{"formula": "tetragonal Ni1 Pt7", "sg": "P4/mmm", "case": "large pair separation", "xc": "LDA", "average DOS within approximately ±0.4 eV of the Fermi level [states/eV per atom]": 1.575, "spin polarization P close to the Fermi level [%]": -15.28, "net spin magnetic moment per cell [Bohr magnetons]": 3.784, "maximum spin magnetic moment on a single atom [Bohr magnetons]": 0.770}